When Si on B's site next to a vacancy of N in h-BN (P63/mmc) (at the measured lattice, charge -1, spin 1/2, about C2 symmetry, nucleus: B with 3 N at 1.40 to 1.44 Å, 4.13 Å from the atom with the most spin, mean of 2 alike) is calculated with DD-PBE0 on HSE06 geometries, the isotropic ¹¹B hyperfine coupling constant is 2.98 MHz, the A_dip(¹¹B) (A∥ = A_iso + 2A_dip) is 0.85 MHz, the C_Q(¹¹B) is 3.80 MHz and the Voronoi spin population of the atom is 0.006 electrons.